First-principles data

At the LDA level, an ultrathin sheet of C (carbon) (2L, θ = 0°, C-over-hollow registry) (remark: doubtful) shows a work function Φ of 4.51 eV.